First-principles data

Task: estimate the r2SCAN result for tetragonal HfAl$_2$Ge (112) in I4/mmm.
Answer: workfunction 4.31 eV

Task: estimate the r2SCAN+U+rVV10 result for triclinic Na$_5$Fe$_6$O$_{12}$ (114) in P$\bar{1}$.
Answer: workfunction 4.59 eV

Task: estimate the LDA result for the (52-70) surface of MoTe in P63/m.
Answer: workfunction 5.03 eV

Q: What does r2SCAN give for the (110) surface of WPd8 in I4/mmm?
A: The workfunction is 4.75 eV.

Q: What does r2SCAN+rVV10 give for the (01-13) surface of Ra6AgS5 in P-3m1?
A: The workfunction is 2.05 eV.

Q: What does r2SCAN+rVV10 give for tetragonal TiNiAu (112) in P4/nmm (spin polarization neglected)?
A: The workfunction is 3.81 eV.

Q: What does r2SCAN give for tetragonal ZrGaAlSi (110) in I$\bar{4}$m2?
A: The workfunction is 3.99 eV.

Task: estimate the r2SCAN result for trigonal SnGe$_2$ (01$\bar{1}$1) in P$\bar{3}$m1.
Answer: workfunction 4.50 eV

Q: What does r2SCAN give for hexagonal ScNbN$_2$ (10$\bar{1}$0) in P6$_3$/mmc?
A: The workfunction is 3.19 eV.

Task: estimate the r2SCAN result for rhombohedral Hf$_{11}$N$_{12}$ (0001) in R$\bar{3}$m.
Answer: workfunction 6.77 eV

Q: What does r2SCAN give for tetragonal Mo$_3$SiB$_2$ (001) in I$\bar{4}$m2?
A: The workfunction is 4.20 eV.

Q: What does r2SCAN give for the (0001) surface of Ti6C4Sb3 in P-6m2?
A: The workfunction is 4.65 eV.

Q: What does r2SCAN give for trigonal TaW$_2$ (21$\bar{3}$0) in P$\bar{3}$m1?
A: The workfunction is 4.58 eV.

Q: What does r2SCAN give for the (11-22) surface of Zr2Co3Al in P63/mmc?
A: The workfunction is 4.07 eV.

Q: What does r2SCAN give for tetragonal PaPt$_5$Si (113) in P4/mmm?
A: The workfunction is 4.63 eV.

Task: estimate the r2SCAN result for rhombohedral Mg$_2$V$_4$B$_9$ (0001) in R$\bar{3}$m.
Answer: workfunction 3.98 eV